Calculations on Al4SiO8 (C2/m) with r2SCAN yield a high-frequency dielectric constant ε∞ (r2SCAN) of 2.91.
Calculations on the (131) surface of HoNiGe3 (Cmmm) (no spin) with r2SCAN yield an electron work function of 4.11 eV.
Calculations on rhombohedral MoNb₄Se₁₀ (R3m) with r2SCAN yield a cell volume per atom of 23.1 Å³/atom.
Calculations on a neutral Pd vacancy in Zr6Pd7Al16 (Fm-3m) (Pd-rich) with r2SCAN yield a formation enthalpy of 2.85 eV.
Calculations on rhombohedral Sc₁₇CaB₃₆ (R3̄m) with r2SCAN yield a modulus of rigidity (G) of 198 GPa and an elastic modulus (E) of 442 GPa.
With the study of adsorption in HSE06 (starting from r²SCAN's structures), we obtain for the (001) surface of NbNi2Ir (Cmcm) an E_ads of CO (HSE06) of -2.105 eV.
With HSE06+D3, we obtain for orthorhombic GaBiS₃ (Ama2) a calculated electronic band gap of 2.42 eV.
With r2SCAN, we obtain for orthorhombic LuLa₃Se₆ (Pnnm) a total magnetic moment per atom of 0.00 μ_B/atom.
With LDA, we obtain for the (112) facet of monoclinic Hf₅N₂ (C2/c) an electron work function of 4.13 eV.
With spin-polarised G0W0@r²SCAN+U (with r²SCAN+U's spin-orbit coupling added), we obtain for brunogeierite (iron orthogermanate) (start: r²SCAN+U) an energy of the lowest empty d state above the CBM (G0W0 on r2SCAN+U, with SOC) of 1.27 eV.
With r²SCAN+rVV10, we obtain for tetragonal Ti₂ZrGe (P4₂/n) a modulus of rigidity (G) of 63 GPa and an elastic modulus (E) of 160 GPa.
With r²SCAN+rVV10, we obtain for triclinic TaRh₇Se₃₆Cl₂₄ (P1) a modulus of rigidity (G) of 8 GPa and an elastic modulus (E) of 21 GPa.
With HSE06, we obtain for GaAlSb2 (P-4m2) a calculated direct gap Eg^dir of 1.26 eV.
Calculations on the (010) facet of η2-AlCu with r2SCAN yield an E_surf of 1.40 J/m².
With r2SCAN, we obtain for orthorhombic SnGaZnSb₃ (Imm2) a total magnetic moment per atom of 0.00 μ_B/atom.
With r2SCAN, we obtain for orthorhombic OsYB₂ (Pnma) a mass per unit volume of 10.03 g/cm^3, an energy relative to competing phases of -5 meV atom⁻¹, a cohesive energy (E_coh) of 6.78 eV atom⁻¹ and an electronic density of states at the Fermi level N(EF) of 0.36 per eV per atom.